Within HSE06, Zn(i) in α-tellurium(IV) oxide is found to have a closest zinc–oxygen distance, charge state +2 of 1.96 Å and a closest zinc–oxygen distance, charge state 0 of 1.92 Å.